crystal  case  method  result
gaseous BHCl2  -  PBE0-D3(BJ)  electric dipole moment 0.47 D; energy of the highest-lying occupied molecular orbital -9.27 eV; calculated frontier orbital energy gap 7.47 eV; ZPE 39.0 kJ mol⁻¹; standard-state entropy at 298 K 268 J/(mol K); harmonic wavenumber of the most intense infrared absorption 1095 1/cm
gaseous [Y(vinyl)3]2  -  PBE0-D3(BJ)  electric dipole moment 0.55 D; energy of the highest-lying occupied molecular orbital -6.47 eV; calculated frontier orbital energy gap 4.97 eV; ZPE 643.0 kJ mol⁻¹; standard-state entropy at 298 K 639 J/(mol K); harmonic wavenumber of the most intense infrared absorption 488 1/cm
gaseous SnMe2(NMe2)  name: (dimethylamido)dimethyltin  ωB97M-V without VV10//ωB97X-D3(BJ)  μ 0.04 D
gaseous VO(NH2)2  name: diamidooxovanadium  ωB97M-V without VV10//ωB97X-D3(BJ)  μ 3.18 D
isolated neutral He–Al diatomic system  lowest state identified, negative values mean the aluminum end is negative  scalar-relativistic r2SCAN  μ at 0.6 Å separation -1.95 D; μ at 0.7 Å separation -2.13 D; μ at 0.8 Å separation -2.31 D; μ at 0.9 Å separation -2.44 D; μ at 1 Å separation -2.52 D; μ at 1.1 Å separation -2.52 D
gaseous Cu(dmap)Cl  dmap: 1-dimethylamino-2-propoxide  ωB97X-D3(BJ)  dipole moment μ 6.27 D
gaseous Al(OEt)2  name: diethoxoaluminium  ωB97M-V without VV10//ωB97X-D3(BJ)  μ 1.22 D
gaseous SnH3Cl  name: chlorotrihydridotin  ωB97M-V without VV10//ωB97X-D3(BJ)  μ 2.48 D
gaseous GaMe3(PMe3)  -  PBE0-D3(BJ)  electric dipole moment 5.08 D; energy of the highest-lying occupied molecular orbital -6.62 eV; calculated frontier orbital energy gap 6.15 eV; ZPE 580.1 kJ mol⁻¹; standard-state entropy at 298 K 522 J/(mol K); harmonic wavenumber of the most intense infrared absorption 737 1/cm
gaseous PMe2(NH2)  -  PBE0-D3(BJ)  electric dipole moment 1.66 D; energy of the highest-lying occupied molecular orbital -6.45 eV; calculated frontier orbital energy gap 6.21 eV; ZPE 266.8 kJ mol⁻¹; standard-state entropy at 298 K 327 J/(mol K); harmonic wavenumber of the most intense infrared absorption 484 1/cm
gaseous [InCl2(OMe)]2  -  PBE0-D3(BJ)  electric dipole moment 0.02 D; energy of the highest-lying occupied molecular orbital -9.15 eV; calculated frontier orbital energy gap 6.64 eV; ZPE 234.1 kJ mol⁻¹; standard-state entropy at 298 K 570 J/(mol K); harmonic wavenumber of the most intense infrared absorption 1067 1/cm
gaseous TiCl4(CO)  name: carbonyltetrachlorotitanium  ωB97M-V without VV10//ωB97X-D3(BJ)  μ 1.61 D